Simulation summary

At the DFT-LDA level, Sr2Ni2S5O (space group Amm2) (remark: doubtful: it includes the strain energy of another functional's geometry) shows a formation energy referenced to the P63/mmc phases of SrNiO₃ and SrNiS₃ of 31.39 meV atom⁻¹.